formula	symmetry	case	functional	remark	result
RhSb3S8	R-3m	sheet, 2 monolayers	mBEEF	-	workfunction 5.48 eV
delafossite YCuO2(10-10) surface	R-3m	film thickness 6.1 Å	LDA	doubtful: it includes the strain energy of another functional's geometry	surface energy γ 1.80 J/m2